Formula, Space group, System, Functional, Result
K3Br2Cl, I4/mmm, Br vacancy, "the study of a defect (r2SCAN, against HSE06's band edges)", "formation energy of the defect with the Fermi level at mid-gap, under growth conditions that favour it -1.09 eV"
CsLiS, P4/nmm, interstitial H, "the study of a defect (r2SCAN+rVV10, against HSE06's band edges)", "formation energy of the defect with the Fermi level at mid-gap, under growth conditions that favour it 1.45 eV"
CuZn2AlS4, Pnma, P on S's site, "the study of a defect (r2SCAN+rVV10, against HSE06's band edges)", "formation energy of the defect with the Fermi level at mid-gap, under growth conditions that favour it 0.81 eV; photon energy at the acceptor emission maximum 2.02 eV; classical energy barrier to non-radiative capture at the defect 5.85 eV"
Zn2BeS3, Imm2, interstitial H, "the study of a defect (r2SCAN+rVV10, against HSE06's band edges)", "formation energy of the defect with the Fermi level at mid-gap, under growth conditions that favour it 2.48 eV"
LaGeSbO6, P312, interstitial H, "the study of a defect (r2SCAN, against HSE06's band edges, with one trapped carrier's self-interaction removed)", "formation energy of the defect with the Fermi level at mid-gap, under growth conditions that favour it 0.30 eV"
Rb2Re3Se6, C2/c, interstitial H, "the study of a defect (r2SCAN, against HSE06's band edges)", "formation energy of the defect with the Fermi level at mid-gap, under growth conditions that favour it 1.27 eV; formation energy of H_i⁺ at the VBM 0.56 eV"
Pb3Br7, C2/m, interstitial H, "the study of a defect (r2SCAN+rVV10, against HSE06's band edges)", "formation energy of the defect with the Fermi level at mid-gap, under growth conditions that favour it 1.18 eV"
Cs3Bi2Cl9, R3m, substitutional S on the Cl site, "the study of a defect (r2SCAN+rVV10, against HSE06's band edges, with one trapped carrier's self-interaction removed)", "formation energy of the defect with the Fermi level at mid-gap, under growth conditions that favour it 0.66 eV"
La2HfSe5, Pnma, interstitial H, "the study of a defect (r2SCAN, against HSE06's band edges)", "formation energy of the defect with the Fermi level at mid-gap, under growth conditions that favour it 1.76 eV; formation energy of H_i⁺ at the VBM 1.04 eV"
ordered Mg0.5Zn0.5Te, I-42d, substitutional Sb on the Te site, "the study of a defect (r2SCAN+rVV10, against HSE06's band edges, with one trapped carrier's self-interaction removed)", "formation energy of the defect with the Fermi level at mid-gap, under growth conditions that favour it 0.64 eV"
AcMgI5, P2/m, substitutional Te on the I site, "the study of a defect (r2SCAN+rVV10, against HSE06's band edges, with one trapped carrier's self-interaction removed)", "formation energy of the defect with the Fermi level at mid-gap, under growth conditions that favour it -0.26 eV"
CuAlTe2, I-42d, substitutional Sb on the Te site, "the study of a defect (r2SCAN+rVV10, against HSE06's band edges)", "formation energy of the defect with the Fermi level at mid-gap, under growth conditions that favour it 0.43 eV"
NaSr6N3I4, R-3m, Te on I's site, "the study of a defect (r2SCAN+rVV10, against HSE06's band edges, with one trapped carrier's self-interaction removed)", "formation energy of the defect with the Fermi level at mid-gap, under growth conditions that favour it 0.98 eV; photon energy at the acceptor emission maximum 2.03 eV; classical energy barrier to non-radiative capture at the defect 3.02 eV"
Al3SiCN3, P3m1, substitutional Be on the Al site, "the study of a defect (r2SCAN, against HSE06's band edges)", "formation energy of the defect with the Fermi level at mid-gap, under growth conditions that favour it 0.34 eV"
CuScSe2, P63mc, interstitial H, "the study of a defect (r2SCAN, against HSE06's band edges)", "formation energy of the defect with the Fermi level at mid-gap, under growth conditions that favour it 1.99 eV; ΔE_form(H_i, q = +1, EF = E_VBM) for a H2 gas reservoir 1.30 eV"
Al4CO4, Cmc21, N on O's site, "the study of a defect (r2SCAN, against HSE06's band edges)", "formation energy of the defect with the Fermi level at mid-gap, under growth conditions that favour it 2.30 eV"
NaAsSe2, Cc, interstitial H, "the study of a defect (r2SCAN+rVV10, against HSE06's band edges)", "formation energy of the defect with the Fermi level at mid-gap, under growth conditions that favour it 1.23 eV"
LiYTe2, I41/amd, interstitial H, "the study of a defect (r2SCAN+rVV10, against HSE06's band edges)", "formation energy of the defect with the Fermi level at mid-gap, under growth conditions that favour it 1.72 eV; ΔE_form(H_i, q = +1, EF = E_VBM) for a H2 gas reservoir 0.95 eV"
Cu2HfI6, C2, interstitial H, "the study of a defect (r2SCAN+rVV10, against HSE06's band edges)", "formation energy of the defect with the Fermi level at mid-gap, under growth conditions that favour it 1.63 eV"
Rb4TiO4, P-1, interstitial H, "the study of a defect (r2SCAN, against HSE06's band edges)", "formation energy of the defect with the Fermi level at mid-gap, under growth conditions that favour it 0.70 eV"
ordered Rb0.25K0.75S, C2, interstitial H, "the study of a defect (r2SCAN+rVV10, against HSE06's band edges)", "formation energy of the defect with the Fermi level at mid-gap, under growth conditions that favour it 1.03 eV"
InAlS3, Cmc21, P on S's site, "the study of a defect (r2SCAN+rVV10, against HSE06's band edges, with one trapped carrier's self-interaction removed)", "formation energy of the defect with the Fermi level at mid-gap, under growth conditions that favour it 1.33 eV; photon energy at the acceptor emission maximum 1.28 eV; classical energy barrier to non-radiative capture at the defect 0.83 eV"
spinel CdAl2S4, Fd-3m, interstitial H, "the study of a defect (r2SCAN+rVV10, against HSE06's band edges)", "formation energy of the defect with the Fermi level at mid-gap, under growth conditions that favour it 1.78 eV"
ordered Ga0.6Al0.4P, Cmc21, interstitial H, "the study of a defect (r2SCAN, against HSE06's band edges)", "formation energy of the defect with the Fermi level at mid-gap, under growth conditions that favour it 2.00 eV"
tetragonal CsPb2Cl5, I4/mcm, substitutional Na on the Pb site, "the study of a defect (r2SCAN+rVV10, against HSE06's band edges, with one trapped carrier's self-interaction removed)", "formation energy of the defect with the Fermi level at mid-gap, under growth conditions that favour it -0.15 eV"
BaSb2O6, P-31m, interstitial H, "the study of a defect (r2SCAN, against HSE06's band edges)", "formation energy of the defect with the Fermi level at mid-gap, under growth conditions that favour it 0.07 eV"
Pb3Ta4O13, R3m, Tl on Pb's site, "the study of a defect (r2SCAN, against HSE06's band edges)", "formation energy of the defect with the Fermi level at mid-gap, under growth conditions that favour it 0.22 eV; peak emission energy Eem of the defect 2.11 eV; classical energy barrier to non-radiative capture at the defect 1.40 eV"
sulvanite Cu3NbTe4, -, interstitial H, "the study of a defect (r2SCAN+rVV10, against HSE06's band edges)", "formation energy of the defect with the Fermi level at mid-gap, under growth conditions that favour it 1.80 eV; formation energy of H_i⁺ at the VBM 1.21 eV"
Li3MgAlTe2Se2, Pnma, As on Se's site, "the study of a defect (r2SCAN+rVV10, against HSE06's band edges, with one trapped carrier's self-interaction removed)", "formation energy of the defect with the Fermi level at mid-gap, under growth conditions that favour it 0.58 eV"
CdBrCl, Pna21, interstitial H, "the study of a defect (r2SCAN+rVV10, against HSE06's band edges)", "formation energy of the defect with the Fermi level at mid-gap, under growth conditions that favour it 0.71 eV"
YAgTe2, P3m1, interstitial H, "the study of a defect (r2SCAN, against HSE06's band edges)", "formation energy of the defect with the Fermi level at mid-gap, under growth conditions that favour it 1.59 eV"
Cs3Tl2Cl9, P-3m1, interstitial H, "the study of a defect (r2SCAN+rVV10, against HSE06's band edges)", "formation energy of the defect with the Fermi level at mid-gap, under growth conditions that favour it -0.48 eV"